Computed values

We ran B3LYP-D4/C-PCM with 12 explicit outer waters on aqueous [WO2(C4H4O6)(OH)]⁻ (octahedral, singlet, ligand bound by 1 alcohol O and 2 carboxyl O, protonated at alcohol O and carboxyl O; ligand, in any protonation state: L-tartrate) and found that its mean bond length from W to the ligand's alcohol O is 1.958 Å, its mean bond length from W to the ligand's carboxyl O is 2.333 Å, its mean bond length from W to oxo is 1.750 Å, its mean bond length from W to hydroxide is 1.903 Å, its number of hydrogen bonds donated to the outer waters is 3 and its number of hydrogen bonds accepted from the outer waters is 8.
We ran B3LYP-D4/C-PCM with 12 explicit outer waters on [WO(C₄H₄O₆)(OH)₂(H₂O)](aq) (octahedral, singlet, ligand bound by 1 alcohol O and 1 carboxyl O, protonated at alcohol O and carboxyl O; ligand, in any protonation state: L-tartrate) and found that its mean bond length from W to the ligand's alcohol O is 1.955 Å, its mean bond length from W to the ligand's carboxyl O is 2.093 Å, its mean bond length from W to oxo is 1.724 Å, its mean bond length from W to hydroxide is 1.865 Å, its mean bond length from W to water is 2.366 Å and its number of hydrogen bonds donated to the outer waters is 4.